Al2Ba3LaO8 (P2/c); DFT-r2SCAN; computed band gap: 1.42 eV
IrO6Sr2Zr (Fm-3m); DFT-r2SCAN; computed band gap: 0.00 eV
BaK4O18V6 (R3c); DFT-HSE06; computed band gap: 4.63 eV
C14H14BrNO5 (P2_1); r2SCAN+rVV10; computed band gap: 3.10 eV